DFT results

DFT-HSE06 run on Sn2MgGeO4, nanosheet (remark: doubtful: it includes the strain energy of another functional's geometry) finished: mixing energy relative to isostructural MgSn3O4 and MgGe3O4 sheets = 8.024 meV atom⁻¹